Computed values

HSE06+D3(BJ) gives Sn3PtS4Se2Te2 (Cm) a calculated band gap of 1.06 eV. hybrid DFT (HSE06) gives Sc2AuAg (P4/mmm) a calculated band gap of 0.00 eV. MACE-MPA-0 (machine-learned potential) predicts that Na3Li2I5 (Imm2) has a volume of 35.1 Å³/atom. hybrid DFT (HSE06) predicts that KMg4SbBi2 (P4/mmm) (+2.4% uniaxial strain along [001]) (remark: without LO-TO splitting) has a highest zone-center phonon frequency of 267 cm-1.